Q: What does DFT-LDA give for SnRb$_2$F$_6$ (P$\bar{3}$, #147) (remark: doubtful)?
A: The m$_h$* (harmonic average over directions) is 5.469 m_e.

Task: estimate the DFT (PBEsol) result for SnSi$_4$CGe$_4$ (Cm, #8) ((001) biaxial strain, ε = +0.8%).
Answer: cell volume per atom 19.9 Å3/atom